| Crystal | Space group | System | Method | Remark | Result |
|---|---|---|---|---|---|
| Si(100) 2×1 with both atoms of every dimer bearing one H | - | etch step H2O2(g) → H2O (near the surface, with no covalent bond to it) + O (on the site's own Ge and its neighbour Si), with the surface's Ge-Si (the named bond) parted (the first reaction of H2O2 near the Ge-Si dimer bond of (*Si)2(*SiH)GeH; Ge in place of the reacting Si atom), 1.18 nm² cell | r2SCAN+rVV10 | this method missed its lab check on barriers; another bond may react more easily | activation barrier (from the adsorbed state) 0.73 eV; transition-state energy (relative to the separated reactants) 0.49 eV; reverse barrier 5.18 eV; overall barrier (largest rise from any state to a later one) 0.73 eV |
| a free-standing (-111) film of 6 cation layers cut from monoclinic (P21/c) HfO2 | - | bare, doped with 1 Ti for Hf per 44 Å² cell, dopants in the outermost cation layer | one-shot HSE06 on r2SCAN+rVV10 orbitals and geometries | the same calculation in r2SCAN+rVV10 missed its lab check | segregation energy from the film's middle (negative if favorable) -0.274 eV per Ti |
| gaseous CH3C(O)CHO | - | - | PBE0-D3(BJ) | - | shortest C-H distance 1.090 Å; longest C-H distance 1.11 Å; shortest C-C distance 1.490 Å; longest C-C distance 1.53 Å; shortest C-O distance 1.200 Å; longest C-O distance 1.21 Å |
| (11-23) twin boundary in TaN of WC structure type | - | - | DFT (PBEsol) | not checked against measurements | work of separation 4.08 J/m² |
| oxygen-vacancy–hydrogen complex near the interface of an amorphous HfO2 film on amorphous InGa3Zn2O8 | - | 5.8 Å into the amorphous HfO2 from interface 1 | hybrid DFT (HSE06) | one site in one model; shallow levels aren't counted; the passivant doesn't stay bonded at the defect | stable charge across the gap of amorphous InGa3Zn2O8 3 e |
| clean RuAl(110) | - | surface Ru atom (bonded to H, 6 Al and 4 Ru, and to Si of the adsorbate; 0.1 Å above the adsorbate-free surface's top heavy atom; one of 2 alike) beside reacted SiH3(NEt2) (split into C4H11NSi (on Al and Ru) and 2 × H (on Ru)), coverage 1.00 per nm² | r2SCAN ΔSCF on r2SCAN+rVV10 geometries | its lab check passed, but had no case like this; other products may be lower | core-level Ru 3d5/2 binding-energy shift (relative to the substrate's own line) 0.28 eV; initial-state part of the Ru 3d5/2 shift (relative to the substrate's own line) 0.20 eV; final-state (screening) part of the Ru 3d5/2 shift (relative to the substrate's own line) 0.08 eV |
| monoclinic VO3 | C2/m, no. 12 | - | rev-vdW-DF2 | not checked against measurements; has imaginary modes; open d shells are described poorly without a U | harmonic enthalpy of formation at 298 K (from solid V and O2 gas at 1 bar) -2.050 eV/atom |
| an O vacancy near the interface of SiO2 on Si(001) (model 2) | - | 2.5 Å into the amorphous SiO2 from interface 1, at a site bonded to 2 Si | hybrid DFT (HSE06) | one site in one model | net spin moment (charge state 0) 0.00 μB; shortest distance across the vacancy, Si-Si (charge state 0) 2.53 Å |